Calculated properties

1. tetragonal Cs4TlBr5 [#79]: DFT (LDA) (remark: doubtful: it includes the strain energy of another functional's geometry) formation energy -1.78 eV/atom
2. tetragonal CsLiS [#129]: PET-OMAD-S (machine-learned potential) volume 25.0 Å³/atom
3. hexagonal MoO3 (molybdic anhydride) [#173], biaxial ε∥ = +2.4%, (10-10) plane: DFT-HSE06 calculated band gap 3.53 eV [experiment: unstrained MoO3 (α): band gap 3.0 eV (approximate, reported values vary from 2.7 to 3.2 eV)]
4. cubic Ga4PN3 [#221]: MACE-MPA-0 (machine-learned potential) volume 11.8 Å³/atom